Calculated properties

At the r²SCAN level, monoclinic CaLa₂Co₄Ga₂ (space group C2/m, monoclinic) shows a Fermi-level density of states of 0.44 per eV per atom. At the r²SCAN level, V6GaSi (space group Pm-3) shows a Fermi-level density of states of 1.01 per eV per atom. At the r2SCAN+rVV10 level, orthorhombic Ba₅IrSb₂ (space group Pnma, orthorhombic) shows a Fermi-level density of states of 0.19 per eV per atom. At the r²SCAN level, monoclinic La₄Pd₂Au₅ (space group P2/m, monoclinic) shows a Fermi-level density of states of 0.63 per eV per atom. According to r²SCAN, Mn2ZnN (space group C2/m) has a Fermi-level density of states of 0.20 per eV per atom. At the r²SCAN level, rhombohedral NiCo₃As₃S₅ (space group R3, rhombohedral) shows a Fermi-level density of states of 0.26 per eV per atom. At the r²SCAN level, trigonal Zr₃Co₈Ga (space group P3m1, trigonal) shows a Fermi-level density of states of 0.75 per eV per atom. According to r²SCAN, tetragonal Sr₂Pd₄GaSn₃ (space group P4̄m2, tetragonal) has a Fermi-level density of states of 0.51 per eV per atom. According to r²SCAN, ZnZr2Se4 (space group Fd-3m) has a Fermi-level density of states of 0.61 per eV per atom. At the r²SCAN level, tetragonal La₂Pd₃GeSi₄ (space group P4̄m2, tetragonal) shows a Fermi-level density of states of 0.36 per eV per atom. According to r²SCAN, tetragonal Sc₂IrPt₃Sn₄ (space group P4̄m2, tetragonal) has a Fermi-level density of states of 0.56 per eV per atom. At the r²SCAN level, tetragonal AmAu₄ (space group I4/mmm, tetragonal) shows a Fermi-level density of states of 0.49 per eV per atom. At the r²SCAN level, Sc6P3SeS2 (space group C2/m) shows a Fermi-level density of states of 0.37 per eV per atom. According to r²SCAN, orthorhombic La₂Rh₄Zn₃ (space group Cmce, orthorhombic) has a Fermi-level density of states of 0.39 per eV per atom. At the r²SCAN level, trigonal Nb₃Fe₈In (space group P3m1, trigonal) shows a Fermi-level density of states of 0.80 per eV per atom. According to r²SCAN, Sc4CoNi3 (space group P4/mmm) has a Fermi-level density of states of 0.50 per eV per atom.